Calculated properties

Within PBEsol, the lead titanium tin oxide Pb$_{2}$TiSnO$_{6}$ (Pmm2) (+2% (100) biaxial strain) is found to have an electron band mass of 0.57 m0. Within LDA, Se$_{5}$S (P1) (+2% axial strain along [001] at fixed cross-section) is found to have an electron band mass of 0.09 m0. Within GLLB-SC, the tin chloride SnCl$_{4}$ (P2/c) is found to have an electron band mass of 0.93 m0. Within WC, SnPbSi2O8 (Imm2) is found to have an electron band mass of 0.21 m0. cubic perovskite LaAlO$_{3}$ (ε$_{biax}$ = +2.4% in the (111) plane, all other strains zero) was studied in PBEsol, where its electron band mass equals 0.54 m0. KLiHI (P4mm) (+3% (100) biaxial strain) was studied in PBE (remark: doubtful), where its electron band mass equals 0.62 m0. BaNi$_{2}$Sb$_{2}$O$_{8}$ (R3) was studied in PBEsol (remark: doubtful: the gap is so narrow that the bands may be inverted), where its electron band mass equals 0.35 m0. Within r²SCAN, ordered AlAs$_{0.5}$Sb$_{0.5}$ (R3m) is found to have an electron band mass of 0.13 m0. B$_{3}$PSb$_{2}$ (P3m1) (+1% (0001) biaxial strain) was studied in r²SCAN, where its electron band mass equals 0.36 m0. Within PBEsol, the magnesium yttrium oxide MgY$_{2}$O$_{4}$ (I4/mmm) is found to have an electron band mass of 0.51 m0. the rubidium iodide RbI (Fm$\bar{3}$m) (same cell size and shape as KI) was studied in PBE, where its electron band mass equals 0.32 m0. In the lab, unstrained RbI (Fm-3m) shows an electron mass of 0.72 m_e (polaron mass, low temperature, cyclotron resonance). tetragonal PbVO$_{3}$ (ε$_{biax}$ = +2.25% in the (001) plane, all other strains zero) was studied in r²SCAN, where its electron band mass equals 4.09 m0.